First-principles data

r²SCAN+D3(BJ) gives a neutral Bi-on-Pt antisite defect in hexagonal Pt2SnBi [P-6m2] (supercell size: 32 atoms) a density of states N(E) averaged over approximately E_F ± 0.4 eV of 0.401 states/eV per atom. r2SCAN meta-GGA predicts that a Sn-on-Sb substitution (site 2 of 2) in triclinic In3GaP2Sb2 [P1] (1 out of 8) has a substitution energy of 0.81 eV. DFT-LDA predicts that A15 trivanadium silicide has a density of states N(E) averaged over approximately E_F ± 0.4 eV of 1.248 states/eV per atom. HSE06 hybrid DFT predicts that orthorhombic K2PdH3Br [Amm2] has a calculated band-gap energy of 3.60 eV. MACE-MPA-0 (machine-learned potential) gives a Ga-on-Co substitution in cubic MnRhCoSi [F-43m] (1 out of 8) a substitution energy of 1.33 eV. HSE12 predicts that triclinic CsVSSe2 (1 0 0) [P-1] (10.9 Å thin film) has a maximum local spin moment of 1.655 μB. PET-OMat-S+D3(BJ) (machine-learned potential) gives a Se-on-Te substitution (next to 4 Cd) in orthorhombic Cd3HgTe4 [Amm2] (1 out of 16) a substitution energy of -0.33 eV. r2SCAN meta-GGA predicts that a Ta-on-vanadium substitution in monoclinic H2VO3 [C2/c] (doped with 12.5% tantalum) has a total spin magnetic moment of the cell of 8 μB and a maximum local spin moment of 1.046 μB. DFT (PBEsol) predicts that a Ge-on-Nb substitution in monoclinic niobium tetratelluride [C2/c] (1 out of 6) has an a-axis length of 9.206 Å, a b-axis lattice constant of 9.203 Å, a c-axis lattice parameter of 6.872 Å, a doped-site bond distance d_avg, averaged over the 8 nearest neighbours of 3.027 Å and a relative change in mean atomic volume of 1.573 %. r2SCAN meta-GGA gives orthorhombic SrMg2CrN4 (0 1 0) [Pmn21] (11.2 Å thin film) a VBM depth below vacuum of 4.19 eV. PET-OMat-S (machine-learned potential) gives Y4Pd2Ag [R-3m] (remark: without LO-TO splitting) a highest phonon wavenumber at q = 0 (without LO–TO splitting) of 161 cm^-1. DFT (PBEsol) gives tetragonal MgZn4Se5 [I-4] (remark: without LO-TO splitting) a highest phonon wavenumber at q = 0 (without LO–TO splitting) of 285 cm^-1. HISS predicts that tetragonal Sc2PdAu [P4/mmm] has a density of states N(E) averaged over approximately E_F ± 0.4 eV of 0.485 states/eV per atom. r2SCAN meta-GGA gives tetragonal In5Ga3Te8 [I4/mmm] an a-axis length of 8.661 Å and a c-axis lattice parameter of 12.15 Å. HISS gives a (110)-oriented slab of HfZrAg2 (thickness ≈ 7 Å, Ti substituted for the outermost Zr) a magnetic moment of 0.37 μ_B/atom. MACE-MPA-0 (machine-learned potential) predicts that orthorhombic Mg3TiCoRh3 [I212121] has a polycrystalline transverse sound velocity of 2.963 km s⁻¹ and a θ_D from the mean sound velocity of 401.8 K.